Calculated properties

compound  symmetry  case  observed  theory  remark  result
IrYGe2  Cmcm, #63  -  -  HSEsol  -  volume 18.9 Å³ per atom
NaCa4Ta3O12  Im-3m  -  -  vdW-DF2  -  electron effective mass 0.73 electron masses
Bi2SrO6  P-31m, #162  uniaxial strain ∥ [11-20]: +3%, transverse dimensions constant  -  MS1  -  computed smallest direct gap 1.532 eV
MoV3C4  P4/mmm, #123  constrained to the V3CrC4 lattice  -  HSEsol  -  computed band gap 0.00 eV
Ag3Zn4  I4/mmm, #139  -  -  DFT (PBEsol)  -  volume 15.0 Å³ per atom
AgLaPbSe3  P2_1/m, #11  constrained to the BaLaAgSe3 lattice  -  r2SCAN meta-GGA  -  computed band gap 1.32 eV
Ir2TaYSb2  Pmn2_1, #31  -  -  mBEEF  -  electron effective mass 0.67 electron masses
NbNi2Si  Fm-3m  -  -  rSCAN  -  computed band gap 0.00 eV
Hf3Si3N8  C2, #5  -  -  TASK  -  electron effective mass 0.68 electron masses
Li5HF4  R-3m  +1.5% biaxial strain in the (0001) plane  -  mBJ  -  hole mass (harmonic mean over directions) 2.916 m_e
Mg2Sc2Pd3Pt9  I4/mmm  -  -  PET-OMAD-S (machine-learned potential)  -  formation energy -0.79 eV per atom
GaMnAg2Se4  Aem2, #39  -  -  SevenNet-0 (machine-learned potential)  -  formation energy -0.35 eV per atom
In5GaAs2Sb4  Pm  +0.5% uniaxial strain along [010]  -  PET-OMAD-S (machine-learned potential)  -  energy relative to the unstrained cell 0.085 meV/atom; uniaxial stress, positive in tension 0.187 GPa
Fe4Sb4Se3S  P1  -  -  HSE06 hybrid DFT  -  computed band gap 1.20 eV
Zn5Cd2S4Se3  R3m, #160  -  -  PET-OMat-S (machine-learned potential)  -  formation energy -0.70 eV per atom
Bi3Au12Sb  Fmm2, #42  constrained to the Au12Sn3Sb lattice  -  DFT (PBEsol)  doubtful: it relaxed to a cell whose proportions differ from the given one's by over 8%  computed band gap 0.00 eV
ZnCu2GeSTe3  Amm2, #38  at 6 GPa  -  WC  -  volume 23.1 Å³ per atom
ZrPd2O6  P-31m  -  -  MACE-MPA-0+D3(BJ) (machine-learned potential)  without LO-TO splitting  highest zone-center phonon 688 cm⁻¹
CuS2TaO7  Cmcm, #63  -  -  GW (G0W0@PBE)  -  computed smallest direct gap 2.473 eV; median energy of the optical transitions 9.534 eV
PbSi3  Pmmn, #59  constrained to the SnSi3 lattice  -  DFT (PBEsol)  -  computed band gap 0.00 eV
CAl4Cl6O  R3m, #160  at 1 GPa  -  r²SCAN+D3(BJ)  doubtful  electron effective mass 1.41 electron masses
Zn3N2  R-3c  -  Zn3N2 (Ia-3): optical gap 1.52 eV (film, direct transition assumed, optical absorption)  HSE12  -  computed band gap 1.31 eV
KLaFeCl6  P312  -  -  PBEsol+DMFT  -  largest lasting moment of a d shell in the paramagnet 3.878 μB; largest instantaneous moment of a d shell 3.894 μB
ZnPbSSe  P2/m, #10  -  -  HSE06 hybrid DFT  doubtful: it includes the strain energy of another functional's geometry  formation energy -0.37 eV per atom